First-principles data

amorphous Ga-Zn oxide (Ga:Zn = 1:1), Ga atom (bonded to 4 O; 3.84 Å from the defect) at interstitial H (charge +1; as a hydroxyl; nearest metals Ga at 2.3 Å, Ga at 2.3 Å, Zn at 2.4 Å, Ga at 2.7 Å and Zn at 3.0 Å)
functional: LAK on r²SCAN geometries
remark: such values missed their lab check; a learned potential made the glass; includes a lasting rearrangement of the glass
quadrupole coupling C_Q of ⁷¹Ga: 12.1 MHz

amorphous In-Ga-O with In:Ga = 1:5, Ga atom (neighbours O at 1.85, 1.85 and 1.95 Å; H at 1.54 Å; nearest metal In at 2.95 Å; 1.54 Å from the defect) at an O vacancy holding one H (charge -1; as H on metal; the missing O was bonded to 1 In and 2 Ga; nearest metals In at 1.8 Å, Ga at 2.0 Å, Ga at 2.2 Å, Ga at 3.3 Å and Ga at 3.5 Å)
functional: r2SCAN
remark: such values missed their lab check; a learned potential made the glass; metals trap two of the electrons, and in HSE06 such forms are almost never as stable as charge +1
quadrupole coupling C_Q of ⁷¹Ga: -27.4 MHz
field-gradient asymmetry η: 0.60